With r²SCAN, we obtain for CaYSc in C2/m, No. 12 an EFG tensor eigenvalue V$_{zz}$ for Ca of -1.18 ×10²¹ V/m², an EFG asymmetry parameter η at the Ca site of 0.48, a Ca NQCC (absolute value) of 1.16 MHz, a max. NQR freq. (Ca) of 0.244 MHz, an EFG tensor eigenvalue V$_{zz}$ for Y of -3.08 ×10²¹ V/m² and an EFG asymmetry parameter η at the Y site of 0.04.

Calculations on CaPt$_4$Si$_{12}$ in Im-3, No. 204 with r²SCAN yield an EFG tensor eigenvalue V$_{zz}$ for Pt of 9.12 ×10²¹ V/m² and an EFG asymmetry parameter η at the Pt site of 0.00.

Calculations on ScZrRhAu in P4mm, No. 99 with r²SCAN yield an EFG tensor eigenvalue V$_{zz}$ for Au of -9.22 ×10²¹ V/m², an EFG asymmetry parameter η at the Au site of 0.00, an Au NQCC (absolute value) of 122 MHz and a max. NQR freq. (Au) of 61.0 MHz.

With r²SCAN, we obtain for InIrSe$_3$ in C2/m, No. 12 an EFG tensor eigenvalue V$_{zz}$ for Ir of -5.52 ×10²¹ V/m² and an EFG asymmetry parameter η at the Ir site of 0.61.